Calculated properties

1. monoclinic Sc3InN4 in C2/m, +2.25% biaxial strain in the (001) plane, other dimensions held: DFT (PBE) calculated band-gap energy 0.95 eV